Calculated properties

* PuSrCl₄ [No. 15]: r²SCAN+U electrons per atom (filled shells, Pu 6d) 1.4, electrons per atom (filled shells, Pu 5f) 5.7, band centre from the valence band top (filled shells, Pu 5f) -0.60 eV, electrons per atom (filled shells, Cl 3p) 5.5, band centre from the valence band top (filled shells, Cl 3p) -5.03 eV